Computed values

formula  space group  functional  shortest distance from Pa to its first shell of neighbours [Å]  longest distance from Pa to its first shell of neighbours [Å]
PaOBr3  C2/m  r2SCAN+D3(BJ)  2.182  2.325